Calculated properties

When a random alloy of GaSb0.378As0.622 (F-43m) is calculated with hybrid DFT (HSE06), the calculated band gap is 0.96 eV.

We ran r²SCAN+rVV10 on the (-111) surface of AgBSe2 (P-1) (ending in Ag over Se) and found that its outer atoms move out from slab middle (Ag) is -0.78 Å.